First-principles data

rev-vdW-DF2 predicts that the conversion of surface-bound CH3CH2OH and N(CH3)2 into surface-bound HN(CH3)2 and CH3CH2O on Mo(110) has a O-H distance in the transition state (breaking bond) of 1.00 Å, a H-N distance in the transition state (forming bond) of 2.03 Å, a magnitude of the transition state's imaginary frequency (rigid slab) of 120 cm-1, a net Bader charge on the adsorbate in the transition state of -0.59 e and a zero-point correction to the forward barrier of 0.00 eV.
rev-vdW-DF2 gives the reaction hfac* + HCOOH* → Hhfac* + HCOO* on Ir(211) (Hhfac: hexafluoroacetylacetone (enol), hfac: hexafluoroacetylacetonate) a O-H distance in the transition state (breaking bond) of 1.63 Å, a O-H distance in the transition state (forming bond) of 1.01 Å, a magnitude of the transition state's imaginary frequency (rigid slab) of 46 cm-1, a net Bader charge on the adsorbate in the transition state of -0.96 e and a zero-point correction to the forward barrier of 0.01 eV.
rev-vdW-DF2 gives CH2C(CH)OH(ads) → CH2C(CH)O(ads) + H(ads) on the Ru(10-15) surface a O-H distance in the transition state (breaking bond) of 1.36 Å, a magnitude of the transition state's imaginary frequency (rigid slab) of 1296 cm-1, a net Bader charge on the adsorbate in the transition state of -0.78 e and a zero-point correction to the forward barrier of -0.17 eV.
rev-vdW-DF2 predicts that the reaction Me-amd* + HCOOH* → HMe-amd* + HCOO* on Cu(111) (HMe-amd: N,N'-dimethylacetamidine, Me-amd: N,N'-dimethylacetamidinate) has a O-H distance in the transition state (breaking bond) of 1.15 Å, a N-H distance in the transition state (forming bond) of 1.39 Å, a magnitude of the transition state's imaginary frequency (rigid slab) of 545 cm-1, a net Bader charge on the adsorbate in the transition state of -0.58 e and a zero-point correction to the forward barrier of -0.07 eV.
rev-vdW-DF2 gives Me-amd* + H2O* → HMe-amd* + OH* on the Rh(111) surface (HMe-amd: N,N'-dimethylacetamidine, Me-amd: N,N'-dimethylacetamidinate) a O-H distance in the transition state (breaking bond) of 1.20 Å, a N-H distance in the transition state (forming bond) of 1.34 Å, a magnitude of the transition state's imaginary frequency (rigid slab) of 893 cm-1, a net Bader charge on the adsorbate in the transition state of -0.53 e and a zero-point correction to the forward barrier of -0.11 eV.
rev-vdW-DF2 predicts that H2O* + Cl* → HCl* + OH* on Al3Sc(111) (Al/Sc termination) has a O-H distance in the transition state (breaking bond) of 1.36 Å, a H-Cl distance in the transition state (forming bond) of 1.45 Å, a magnitude of the transition state's imaginary frequency (rigid slab) of 188 cm-1, a net Bader charge on the adsorbate in the transition state of -0.92 e and a zero-point correction to the forward barrier of -0.11 eV.
rev-vdW-DF2 gives *CH3CH2OH + *O → *CH3CH2O + *OH on W(110) a O-H distance in the transition state (breaking bond) of 1.22 Å, a H-O distance in the transition state (forming bond) of 1.20 Å, a magnitude of the transition state's imaginary frequency (rigid slab) of 791 cm-1, a net Bader charge on the adsorbate in the transition state of -1.19 e and a zero-point correction to the forward barrier of -0.11 eV.
rev-vdW-DF2 predicts that the reaction H2O* → OH* + H* on Si-terminated CoSi2(111) precovered with 5.4 SiCl per nm² (1.12 nm² cell) has a O-H distance in the transition state (breaking bond) of 1.29 Å, a magnitude of the transition state's imaginary frequency (rigid slab) of 1234 cm-1, a net Bader charge on the adsorbate in the transition state of -0.42 e and a zero-point correction to the forward barrier of -0.19 eV.